DFT (r2SCAN) predicts that Co$_2$Cu$_6$Sr$_5$Ba$_3$O$_{24}$ (space group Cm) has a theoretical band gap of 0.00 eV.